Simulation summary

crystal	symmetry	theory	remark	mixing energy relative to Pt and Ag in the Fm$\bar{3}$m structure [meV/atom]
L12 AgPt3	Pm-3m	EAM (force field)	-	137.7
AgPt	#123	PET-OMAD-S (machine-learned potential)	doubtful: the cell and its end members may not have kept one structure	67.57